At the DD-RSH-CAM level, Y_In in monoclinic ordered In0.125Al0.875N (space group #8) (alloy with an ordered atomic arrangement) shows a lowest stable charge of 0.00 e. At the HSE06 level, Y on Hf's site in HfZrO4 (space group Cmmm) (remark: a lower state may be missing; a further charge may be stable; not checked against measurements) shows a lowest stable charge of -1 e. At the DD-RSH-CAM level, Ga_Ti in rhombohedral barium metatitanate (remark: this method missed its lab check) shows a lowest stable charge of -1 e. At the r²SCAN with HSE06 band edges level, Rh_Al in corundum (aluminum(III) oxide) (remark: a further charge may be stable) shows a lowest stable charge of -4 e. According to DD-RSH-CAM, Ru_i in hexagonal gallium mononitride (remark: a lower state may be missing; a charge may not be stable; this method missed its lab check) has a lowest stable charge of -1 e. At the r²SCAN with HSE06 band edges level, In_Al in monoclinic Al7 B1 N8 (space group #8) (ordered-alloy cell, site 4b, N coordination number 4, mean interatomic distance to these N atoms 1.90 Å) (remark: a charge may not be stable; the carriers may be the host's own; a further charge may be stable) shows a lowest stable charge of -2 e. According to r²SCAN+rVV10 with HSE06 band edges, Co_Ge in α-germanium(II) telluride (space group #160) (remark: a charge may not be stable; this method missed its lab check) has a lowest stable charge of -3 e. According to r²SCAN+rVV10 with HSE06 band edges, Mn_W in 2H-tungsten(IV) sulfide (space group #194) (remark: a charge may not be stable; a further charge may be stable; this method missed its lab check) has a lowest stable charge of -2 e. According to DD-RSH-CAM, Fe_Y in monoclinic Al3 N4 Y1 (space group #8) (alloy with an ordered atomic arrangement) (remark: a further charge may be stable; this method missed its lab check) has a lowest stable charge of -1 e. According to r²SCAN with HSE06 band edges, Ru_Ti in tetragonal lead(II) titanate has a lowest stable charge of -2 e. According to DD-RSH-CAM, Mg_i in cubic aluminium arsenide (remark: a further charge may be stable; a lower state may be missing; the guest may have taken a host atom's site; this method missed its lab check) has a lowest stable charge of 0.00 e. According to DD-RSH-CAM, Er_Zr in zircon-type ZrSiO4 (remark: a lower state may be missing; a further charge may be stable; this method missed its lab check) has a lowest stable charge of -1 e. At the DD-RSH-CAM level, B_i in molybdenite (moly disulfide) (space group #194) (remark: a lower state may be missing; a further charge may be stable; this method missed its lab check) shows a lowest stable charge of -1 e. According to r²SCAN with HSE06 band edges, Gd_La in hexagonal lanthanum sesquioxide (remark: a further charge may be stable) has a lowest stable charge of -1 e. At the DD-RSH-CAM level, Au_In in rhombohedral IGZO (ZnInGaO4) (space group #160) (remark: a charge may not be stable) shows a lowest stable charge of -2 e. At the r²SCAN with HSE06 band edges level, Al_i in zinc-blende cadmium monosulfide (space group #216) (remark: a lower state may be missing; a further charge may be stable; the guest may have taken a host atom's site) shows a lowest stable charge of 1 e.